orthorhombic RhSi (No. 62), C_i migration, highest-lying saddle-point configuration for carbon migration in the [100] direction, with 3 Rh and 2 Si beside the migrating atom; r²SCAN; shortest C-Rh interatomic distance: 1.89 Å; shortest C-Si interatomic distance: 1.94 Å; C offset from the nearest ideal Rh position: 1.48 Å; jump length λ of the carbon atom: 1.45 Å
carbon at the Σ3 (111) coherent twin boundary with a [1-10] tilt axis in fcc rhodium, solute in interstitial positions, 5.33 per nm² of boundary area; r²SCAN (remark: the solute's site lies off the boundary plane); nearest-neighbor C-Rh distance (shortest): 2.00 Å; q_Bader(C solute): -0.58 e; expansion normal to the boundary relative to the clean boundary: 0.29 Å